Compound  Space group  Case  Method  Total magnetic moment per atom [μ_B/atom]
tetragonal FePdCo2  I4/mmm, #139  +1.2% biaxial strain in the (001) plane  LDA  1.6